Computed values

Compound, System, Functional, Remark, "Hill bulk modulus, B_H [GPa]", "Hill average of the shear modulus, μ_H [GPa]"
polar orthorhombic (Pca21) ZrO2 with Sn on 6.25% of the cation sites and uncompensated vacancies on 1.56% of the O sites, "stress-free, one quasi-random Zr30Sn2O63 cell", DFT-LDA, not checked against measurements, 205, 102
t-phase ZrO2 (P42/nmc) doped with 6.25% Sc (cation-site basis) and 3.12% F (anion-site basis), "no applied stress, one SQS realization with cell contents Zr30Sc2O62F2", r2SCAN+rVV10, not checked against measurements, 186, 73
"(Al,Ce):HfO2, tetragonal P42/nmc, 6.25% Al plus 3.12% Ce cation-site substitution with compensating vacancies on 1.56% of O sites", "no applied stress, one SQS realization with cell contents Hf29Al2CeO63", r2SCAN+rVV10, "not checked against measurements; the tetragonal cell is distorted, and is tetragonal only on average", 199, 69
tetragonal (P42/nmc) ZrO2 with Ce on 3.12% of the cation sites, "stress-free, one quasi-random Zr31CeO64 cell", r2SCAN+rVV10, not checked against measurements, 194, 78
tetragonal (P42/nmc) ZrO2 with V on 12.5% of the cation sites and N on 6.25% of the anion sites, "stress-free, one quasi-random Zr28V4O60N4 cell", r2SCAN+rVV10, "not checked against measurements; the tetragonal cell is distorted, and is tetragonal only on average", 180, 56
polar orthorhombic (Pca21) Hf0.25Zr0.75O2 with Ce on 6.25% of the cation sites, "stress-free, one quasi-random Zr23Hf7Ce2O64 cell", r2SCAN meta-GGA, not checked against measurements, 206, 104
polar orthorhombic (Pca21) HfO2 with Gd on 12.5% of the cation sites and compensating vacancies on 3.12% of the O sites, "no applied stress, one SQS realization with cell contents Hf28Gd4O62", HSE06 hybrid DFT, not checked against measurements, 199, 92
polar orthorhombic (Pca21) HfO2 with Co on 6.25% of the cation sites and compensating vacancies on 3.12% of the O sites, "no applied stress, one SQS realization with cell contents Hf30Co2O62", r2SCAN meta-GGA, not checked against measurements, 203, 102
Pca21-phase Hf0.5Zr0.5O2 doped with 3.12% Al and 3.12% Y (cation-site basis) and containing 1.56% compensating O vacancies (O-site basis), "no applied stress, one SQS realization with cell contents Hf15Zr15AlYO63", HSE06 hybrid DFT, not checked against measurements, 198, 100
"Zr-doped polar orthorhombic (Pca2_1) HfO2 with Zr on 75% of cation sites, the dopants filling adjacent cation planes normal to the polar phase's c axis in turn", fully relaxed Zr24Hf8O64 supercell, r2SCAN meta-GGA, not checked against measurements, 210, 110
"ZrO2 (polar orthorhombic, No. 29) doped with Y and Ta on 12.5% and 12.5% of the cation sites respectively", "no applied stress, one SQS realization with cell contents Zr24Y4Ta4O64", DFT (PBEsol), not checked against measurements, 195, 98
"non-centrosymmetric orthorhombic HfO2 (Pca2_1) with a cation-site Y fraction of 12.5%, a compensating O-site vacancy fraction of 3.12% and dopant clustering on adjacent sites", fully relaxed Hf28Y4O62 supercell, DFT (PBEsol), not checked against measurements, 205, 88
"HfO2 (polar orthorhombic, No. 29) doped with Sc and P on 9.38% and 9.38% of the cation sites respectively", "no applied stress, one SQS realization with cell contents Hf26Sc3P3O64", r2SCAN meta-GGA, not checked against measurements, 160, 77
"ZrO2 (polar orthorhombic, No. 29) doped with Gd and Ta on 6.25% and 6.25% of the cation sites respectively", "no applied stress, one SQS realization with cell contents Zr28Gd2Ta2O64", r2SCAN+rVV10, not checked against measurements, 205, 105
Pca2₁ HfO2 with an uncompensated oxygen-vacancy concentration of 3.12% of the O sublattice, fully relaxed Hf32O62 supercell, HSE06 hybrid DFT, not checked against measurements, 214, 117
"HfO2 (polar orthorhombic, No. 29) doped with Mg and Ta on 6.25% and 12.5% of the cation sites respectively", "no applied stress, one SQS realization with cell contents Hf26Ta4Mg2O64", DFT-LDA, not checked against measurements, 223, 114
Pca21-phase Hf0.5Zr0.5O2 doped with 12.5% Y and 6.25% Ce (cation-site basis) and containing 3.12% compensating O vacancies (O-site basis), "no applied stress, one SQS realization with cell contents Hf13Zr13Y4Ce2O62", HSE06 hybrid DFT, not checked against measurements; the polar phase is strongly distorted; a more distorted form of the stress-free polar phase is lower, 204, 88
monoclinic (P21/c) ZrO2 with La on 6.25% and Gd on 6.25% of cation sites and compensating vacancies on 3.12% of O sites, "no applied stress, one SQS realization with cell contents Zr28La2Gd2O62", r2SCAN+rVV10, not checked against measurements, 160, 81
"polar orthorhombic (Pca21) Hf0.5Zr0.5O2 with La on 6.25% of the cation sites, Ce on 3.12% of the cation sites and compensating vacancies on 1.56% of the O sites", "stress-free, one quasi-random Zr15Hf14La2CeO63 cell", r2SCAN+rVV10, not checked against measurements, 205, 99
"Sm-doped m-ZrO2 (P21/c), 18.8 cat% Sm, with 4.69% compensating O vacancies", "no applied stress, one SQS realization with cell contents Zr26Sm6O61", r2SCAN+rVV10, not checked against measurements, 171, 76
"ZrO2 (polar orthorhombic, No. 29) doped with Al and W on 6.25% and 3.12% of the cation sites respectively", "no applied stress, one SQS realization with cell contents Zr29Al2WO64", r2SCAN meta-GGA, "not checked against measurements; uncertain, as one strain is very soft", 176, 81
"polar orthorhombic HfO2 (space group Pca2_1) with compensating V_O on 3.12% of O sites and Al on 12.5% of cation sites, the dopants filling adjacent cation planes normal to the b axis in turn", fully relaxed Hf28Al4O62 supercell, r2SCAN+rVV10, not checked against measurements, 202, 104
Pca21-phase HfO2 doped with 3.12% Y and 3.12% Gd (cation-site basis) and containing 1.56% compensating O vacancies (O-site basis), "no applied stress, one SQS realization with cell contents Hf30YGdO63", DFT-LDA, not checked against measurements, 228, 110
"(Sc, Nb) co-doped monoclinic ZrO2 (P21/c) with 3.12% Sc and 3.12% Nb on the cation sites", "no applied stress, one SQS realization with cell contents Zr30ScNbO64", r2SCAN+rVV10, not checked against measurements, 168, 93
monoclinic (P21/c) Hf0.5Zr0.5O2 with Nb on 6.25% of cation sites and N on 3.12% of anion sites, "no applied stress, one SQS realization with cell contents Hf15Zr15Nb2O62N2", r2SCAN+rVV10, not checked against measurements, 195, 98
"HfO2 (polar orthorhombic, No. 29) doped with Gd and Nb on 12.5% and 12.5% of the cation sites respectively", "no applied stress, one SQS realization with cell contents Hf24Gd4Nb4O64", r2SCAN+rVV10, not checked against measurements, 199, 106
"(Y, W) co-doped monoclinic Hf0.5Zr0.5O2 (P21/c) with 12.5% Y and 6.25% W on the cation sites", "no applied stress, one SQS realization with cell contents Hf13Zr13Y4W2O64", r2SCAN+rVV10, not checked against measurements, 158, 90
"polar orthorhombic (Pca21) HfO2 with Y on 12.5% of the cation sites, Ti on 6.25% of the cation sites and compensating vacancies on 3.12% of the O sites", "stress-free, one quasi-random Hf26Y4Ti2O62 cell", HSE06 hybrid DFT, not checked against measurements; the polar phase is strongly distorted, 211, 96
polar orthorhombic (Pca21) HfO2 with Be on 9.38% of the cation sites and compensating vacancies on 4.69% of the O sites, "no applied stress, one SQS realization with cell contents Hf29Be3O61", DFT-LDA, not checked against measurements; the polar phase is strongly distorted; a more distorted form of the stress-free polar phase is lower, 209, 88
polar orthorhombic (Pca21) HfO2 with Nd on 12.5% of the cation sites and compensating vacancies on 3.12% of the O sites, "no applied stress, one SQS realization with cell contents Hf28Nd4O62", r2SCAN meta-GGA, not checked against measurements; the polar phase is strongly distorted, 190, 89
polar orthorhombic (Pca21) Hf0.75Zr0.25O2 with Sc on 6.25% of the cation sites and compensating vacancies on 1.56% of the O sites, "no applied stress, one SQS realization with cell contents Hf23Zr7Sc2O63", DFT (PBEsol), not checked against measurements, 214, 104
polar orthorhombic (Pca21) ZrO2 with Lu on 18.8% of the cation sites and compensating vacancies on 4.69% of the O sites, "stress-free, one quasi-random Zr26Lu6O61 cell", HSE06 hybrid DFT, not checked against measurements; the polar phase is strongly distorted, 188, 83